Calculated properties

lanthanum tritelluride (space group Cmcm), two-dimensional structure, 1 layer by SevenNet-0 (machine-learned potential) (remark: doubtful: it includes the strain energy of another functional's geometry) → formation energy -1.11 eV atom⁻¹
PtPdCo2Si2Ge2 (space group Pm) by DFT (LDA) (remark: doubtful: it includes the strain energy of another functional's geometry) → formation energy -0.52 eV atom⁻¹
SnGe5 (space group Imm2) by PBE+D3(BJ) (remark: doubtful: it includes the strain energy of another functional's geometry) → formation energy 0.03 eV atom⁻¹
Cd3ZnTe3Se (space group R3m) by DFT-PBE → formation energy -0.49 eV atom⁻¹
ordered InSe0.5S0.5 (space group Pmn21) by DFT (LDA) → formation energy -0.60 eV atom⁻¹
CaSn3S4 (space group Pm-3m) by MACE-MPA-0+D3(BJ) (machine-learned potential) → formation energy -0.98 eV atom⁻¹
Cs2GeI6 (space group Fm-3m) by DFT-r2SCAN (remark: doubtful: it includes the strain energy of another functional's geometry) → formation energy -1.07 eV atom⁻¹
Al3GaN4 (space group P63mc) by PBE+D3(BJ) (remark: doubtful: it includes the strain energy of another functional's geometry) → formation energy -1.39 eV atom⁻¹